| Formula | Space group | Method | Result |
|---|---|---|---|
| Ca₂Zn₇ intermetallic | #166 | r2SCAN | average Ca Bader charge 1.34 e; average Zn Bader charge -0.38 e |
| Nb₂Cr₃Al intermetallic | #166 | r2SCAN | average Nb Bader charge 0.61 e; average Cr Bader charge -0.75 e; average Al Bader charge 1.02 e |
| Cu₃Zn₃Ga intermetallic | #65 | r2SCAN | average Cu Bader charge -0.20 e; average Zn Bader charge 0.17 e; average Ga Bader charge 0.11 e |
| lithium copper thorium sulfide (LiCuThS₃) | #63 | r2SCAN | average Li Bader charge 0.93 e; average Cu Bader charge 0.39 e; average Th Bader charge 2.31 e; average S Bader charge -1.21 e |
| KNbP₂O₈ | #15 | r2SCAN | average K Bader charge 0.89 e; average Nb Bader charge 2.99 e; average P Bader charge 3.87 e; average O Bader charge -1.45 e |
| La4SiTe3 | I4/mmm | r²SCAN+rVV10 | average La Bader charge 1.53 e; average Si Bader charge -1.90 e; average Te Bader charge -1.40 e |
| VRu₃ intermetallic | #25 | r2SCAN | average V Bader charge 1.08 e; average Ru Bader charge -0.36 e |
| C₁₆H₁₄Cr₂O₄Se | #15 | r²SCAN+rVV10 | average Cr Bader charge 1.18 e; average H Bader charge 0.07 e; average C Bader charge 0.12 e; average O Bader charge -1.22 e; average Se Bader charge -0.48 e |
| rubidium magnesium hydride (Rb₂MgH₄) | #62 | r2SCAN | average Rb Bader charge 0.81 e; average Mg Bader charge 1.60 e; average H Bader charge -0.80 e |
| MgSbS₂Br | #12 | r²SCAN+rVV10 | average Mg Bader charge 1.70 e; average Sb Bader charge 1.32 e; average S Bader charge -1.11 e; average Br Bader charge -0.81 e |
| Sc₅Mg₅Ag₂ intermetallic | #12 | r2SCAN | average Sc Bader charge 1.04 e; average Mg Bader charge 0.28 e; average Ag Bader charge -3.29 e |
| LaFeNi4 | P-6m2 | r2SCAN | average La Bader charge 1.41 e; average Fe Bader charge 0.17 e; average Ni Bader charge -0.40 e |
| TiWRh6 | P4/mmm | r2SCAN | average Ti Bader charge 1.56 e; average W Bader charge 1.13 e; average Rh Bader charge -0.45 e |
| Ba4SnTe5 | I4 | r²SCAN+rVV10 | average Ba Bader charge 1.40 e; average Sn Bader charge 0.74 e; average Te Bader charge -1.27 e |
| ordered Hf₂CTe₀.₅Se₀.₅ | #187 | r2SCAN | average Hf Bader charge 1.76 e; average C Bader charge -2.29 e; average Te Bader charge -1.16 e; average Se Bader charge -1.32 e |
| ZrP₂S₆ | #84 | r2SCAN | average Zr Bader charge 2.18 e; average P Bader charge 1.40 e; average S Bader charge -0.83 e |
| Ca₃Mg₂Zn₂ intermetallic | #12 | r2SCAN | average Ca Bader charge 1.24 e; average Mg Bader charge -0.10 e; average Zn Bader charge -1.77 e |
| CuKP₂S₅ | #14 | r2SCAN | average K Bader charge 0.86 e; average Cu Bader charge 0.56 e; average P Bader charge 1.34 e; average S Bader charge -0.82 e |
| MgCoSi | P4/nmm | r2SCAN | average Mg Bader charge 1.59 e; average Co Bader charge -0.76 e; average Si Bader charge -0.84 e |
| scandium zirconium titanium oxide (Sc₂ZrTiO) | #123 | r2SCAN | average Sc Bader charge 1.15 e; average Zr Bader charge 0.13 e; average Ti Bader charge -0.87 e; average O Bader charge -1.56 e |
| calcium platinum germanide (Ca₂PtGe₃) | #69 | r2SCAN | average Ca Bader charge 1.44 e; average Pt Bader charge -1.36 e; average Ge Bader charge -0.51 e |
| Fe(NH3)2PO4 | P21/c | r²SCAN+U | average Fe Bader charge 1.99 e; average P Bader charge 3.88 e; average O Bader charge -1.52 e; average N Bader charge -1.22 e; average H Bader charge 0.44 e |
| NiRuGaAl | F-43m | r2SCAN | average Ni Bader charge -0.66 e; average Ru Bader charge -1.75 e; average Ga Bader charge 0.42 e; average Al Bader charge 1.99 e |
| Na6Br5Cl | C2/m | r²SCAN+rVV10 | average Na Bader charge 0.87 e; average Br Bader charge -0.87 e; average Cl Bader charge -0.89 e |
| (C4H4N2)(C4H4O4) | P-1 | r²SCAN+rVV10 | average C Bader charge 0.69 e; average H Bader charge 0.26 e; average O Bader charge -1.23 e; average N Bader charge -1.30 e |
| Hf₃Rh₄Al intermetallic | #123 | r2SCAN | average Hf Bader charge 1.66 e; average Rh Bader charge -1.59 e; average Al Bader charge 1.39 e |
| Ca₂PdCu intermetallic | #225 | r2SCAN | average Ca Bader charge 1.31 e; average Pd Bader charge -1.58 e; average Cu Bader charge -1.04 e |
| rubidium hexafluorocobaltate(III) | #12 | r²SCAN+U | average Rb Bader charge 0.91 e; average Co Bader charge 1.99 e; average F Bader charge -0.79 e |
| Ba2NF | I41/amd | r2SCAN | average Ba Bader charge 1.38 e; average N Bader charge -1.87 e; average F Bader charge -0.89 e |
| Fe₂Rh₃Pd₂ intermetallic | #65 | r2SCAN | average Fe Bader charge 0.63 e; average Rh Bader charge -0.20 e; average Pd Bader charge -0.33 e |
| stannite HgCu₂GeTe₄ | #121 | r²SCAN+rVV10 | average Cu Bader charge 0.21 e; average Hg Bader charge 0.14 e; average Ge Bader charge 0.42 e; average Te Bader charge -0.24 e |
| Fe2Ni5Rh | Pbam | r2SCAN | average Fe Bader charge 0.57 e; average Ni Bader charge -0.12 e; average Rh Bader charge -0.55 e |